1. sapphire (Al2O3), antimony at the aluminum position, defect charge +2, conc. 1E20 cm-3, w/o free-carrier scattering, directional avg.: HSE06 (partly with r2SCAN force constants) + T-matrix and Boltzmann transport (remark: the same calculation in r2SCAN missed its lab check on dopants that give free carriers; the defect's scattering is probably a little low) k_L (T = 200 K) 44.2 W/(m·K), k_L (T = 400 K) 20.5 W/(m·K), k_L (T = 600 K) 14.1 W/(m·K)
2. the aqueous cleavage of the Ge-O bond of Ge(OH)3-OGe(OH)3 (a cluster model of GeO2) by HO2⁻ (keeping its O-O bond), 3 further explicit waters, etchant at 1 mol/L, associative path: ωB97M-V/C-PCM//B3LYP-D4 (remark: this method missed its lab check) complexation free energy at 25 °C (reactant complex minus separated reactants) -30.3 kJ mol⁻¹, Gibbs free energy of the first transition state (Ge-O bond formation and H transfer) relative to the separated reactants at 25 °C -16.9 kJ mol⁻¹, free energy of the adduct intermediate relative to the isolated reactants at 25 °C -50.9 kJ mol⁻¹, Gibbs energy at 25 °C of the second transition state, where the germanium–oxygen bond breaks, referenced to infinitely separated reactants -2.6 kJ mol⁻¹, G_rel of the product complex (25 °C, reference: infinitely separated reactants) -37.6 kJ mol⁻¹
3. HfZrO4 in Pc, interstitial titanium (Ti_i) diffusion, an ordered alloy, path: the lowest for long-range travel along one line, charge +2: r2SCAN (remark: depends on the cell's size; a change of spin could lower the barrier; a rival form or path lies close; the supercell may bias an open shell's anisotropy; not checked against measurements) minimum eigenvalue of ΔP_ij = P_ij(saddle) − ⟨P_ij(ground state)⟩, averaged over orientations, P being the elastic dipole tensor (positive for expansion) -12.2 eV, middle eigenvalue of ΔP = P_saddle − ⟨P_ground state⟩, with ⟨ ⟩ the average over orientations (positive for lattice expansion) 0.4 eV, max. principal value of the migration dipole tensor, transition state minus orientational average of the ground state (> 0 for expansion) 22.5 eV
4. m-ZrO2, zirconium–oxygen divacancy, charge -1, spin 1/2, on the O site with 3 Zr at a mean 2.09 Å, about C1 symmetry, nucleus: Zr with 7 O at 2.06 to 2.26 Å, 2.22 Å from the atom with the most spin: HSE06 (remark: this charge is never the stable one; the isotropic part is numerically unsure by about 3 MHz; the isotropic part lacks core polarization) ⁹¹Zr hyperfine interaction tensor eigenvalue closest to zero 11.8 MHz, ⁹¹Zr principal hyperfine coupling constant of intermediate magnitude 12.1 MHz, ⁹¹Zr principal hyperfine coupling constant of largest magnitude 12.8 MHz
5. •N≡Ga3 center near the Si3N4 interface with polar Al0.25Ga0.75N surfaces, 0.9 Å into the Al0.25Ga0.75N from interface 2, the N face, (000-1), of Al0.25Ga0.75N against Si3N4, total charge 0, reaction: N-H + H′2 → N-H′ + HH′: HISS + transition-state theory with a kT/h prefactor (remark: one path at one site in one model; an end point may not be fully relaxed; more than one step, with one saddle converged; not checked against measurements) log₁₀ of the forward reaction rate (s⁻¹) including zero-point energy at 125 °C 1.3, log₁₀ of the forward reaction rate (s⁻¹) including zero-point energy at 400 °C 6.3
6. an isolated pair of neutral Ne and Br atoms, lowest electronic state found, relative to the separate atoms: scalar-relativistic PBE0 (remark: not checked against measurements) interatomic potential at 1.6 Å 5.826 eV, interatomic potential at 1.8 Å 2.795 eV, interatomic potential at 2 Å 1.311 eV, interatomic potential at 2.2 Å 0.602 eV, interatomic potential at 2.4 Å 0.269 eV, interatomic potential at 2.6 Å 0.114 eV
7. HfO2 (Pca2₁) doped with Ce at 6.25% of the cation sublattice, polar-phase (001) in-plane lattice, ε_∥ = -3%, this phase in its lowest-energy epitaxial orientation, single quasirandom Hf30Ce2O64 supercell: r2SCAN+rVV10 (remark: not checked against measurements) shortest edge length of the pseudo-cubic unit cell 4.895 Å, intermediate axis length of the pseudocubic unit cell 5.094 Å, longest cell edge in the pseudocubic setting 5.310 Å
8. one Cs atom on free-standing graphene with a Stone-Wales defect, adatom binding site, substrate supercell of 72 atoms: r2SCAN+rVV10 (remark: the atom heals the defect) vacuum level on the atom's side minus Fermi level 2.07 eV
9. the gas-phase ion-pair formation e⁻ + SiHClI2 → SiHI2⁺ + Cl⁻ + e⁻: PBE0-D3(BJ)//ωB97X-D3(BJ) (remark: not checked against measurements) thermochemical onset at 0 K 8.29 eV
10. gaseous AlCl3(CO), name: carbonyltrichloroaluminium: ωB97X-D3(BJ) Hirshfeld charge of the aluminum atom 0.42 e, charge on each chlorine atom by Hirshfeld partitioning -0.21 e, Hirshfeld fragment charge of CO 0.22 e
11. an isolated pair of neutral Al and Ag atoms, lowest electronic state found, spin-unrestricted: scalar-relativistic Hartree-Fock (remark: unlike r2SCAN's) 2M_S at R = 0.5 Å 2, 2M_S at R = 0.7 Å 2, 2M_S at R = 1.5 Å 2, 2M_S at R = 1.6 Å 2, 2M_S at R = 1.8 Å 2
12. amorphous SiO2 with 4.1 OH per nm², reaction [C4H10O3P]* + Ru(tmm)(CO)3 → [C4H10O3P]Ru(tmm)(CO)2* + CO (Ru(tmm)(CO)3 = tricarbonyl(trimethylenemethane)ruthenium) at a full inhibitor layer of butylphosphonic acid (bound by BuPO3H2 + OH* → PC4H10O3* + H2O; 3.4 per nm²), 1.45 nm² cell, gas at 10 Pa: transition-state theory on optB88-vdW//r2SCAN+rVV10 (remark: not checked against measurements; an unconfirmed saddle; one patch of a glass that a learned potential made; the slab has a lower form; with estimated vibrations) log10 of the net rate per site in s⁻¹ at 150 °C, ignoring competing reactions -12.4, log10 of the net rate per site in s⁻¹ at 250 °C, ignoring competing reactions -10.4, log10 of the net rate per site in s⁻¹ at 350 °C, ignoring competing reactions -9.0
13. amorphous GaZnO_x (Ga/Zn = 5/1), Ga atom (bonded to 4 O; 3.85 Å from the defect) at an O vacancy holding one H (charge +1; as H on metal; the missing O was bonded to 3 Ga; nearest metals Ga at 1.8 Å, Ga at 2.2 Å, Ga at 2.4 Å, Ga at 3.3 Å and Ga at 3.5 Å): r2SCAN (remark: not checked against measurements; a learned potential made the glass; without the cell's charged background, about 0.2 eV higher per unit of positive charge; with the core hole its sign may differ) initial-state gallium 1s core-electron binding energy minus its mean value in the film without defects 0.45 eV, initial-state Ga 1s core-level binding energy shift relative to the same atom in the defect-free structure 0.08 eV
14. AlHCl2/IrAl(110) with mixed Al/Ir termination: rev-vdW-DF2 (remark: this method missed its lab check; a bond is so stretched that an adsorbate may be little more than its pieces) adsorption energy E_ads (negative = bound) -3.05 eV, reaction energy of formation from solid aluminum, gaseous HCl and gaseous H2 -4.71 eV
15. Sb_5 cluster adsorbed on bare tetragonal W2N(001) adopting the β-Mo2N structure, unreacted on the surface: RPBE (remark: the same calculation in r2SCAN+rVV10 missed its lab check; the surface is metastable, as it has a lower form) energy of the heaped or upright form less the flat-lying form 3.57 eV
16. pristine Ru(0001), reaction HfCpCl3 → Hf(C5H5)Cl2* + Cl* (HfCpCl3 = trichloro(cyclopentadienyl)hafnium) at a full inhibitor layer of acetic acid (bound by AcOH → C2H3O2* + ½ H2; 7.6 per nm²), 1.57 nm² supercell, gas pressure 10 Pa: transition-state theory on rev-vdW-DF2//r2SCAN+rVV10 (remark: not checked against measurements; from a constrained structure, not a true saddle; the final products' energy is unknown; the inhibitors move aside, over an unknown barrier; with estimated vibrations) log10 of the net rate per site in s⁻¹ at 150 °C, ignoring competing reactions -64.3, log10 of the net rate per site in s⁻¹ at 250 °C, ignoring competing reactions -52.4, log10 of the net rate per site in s⁻¹ at 350 °C, ignoring competing reactions -44.3